Simulation summary

According to vdW-DF2, Ta(NtBu)(NEt2)3 adsorbed on bare Ru(0001) (coverage 0.63 per nm², intact) has a shortest bond from adsorbate Ta to surface Ru of 2.61 Å.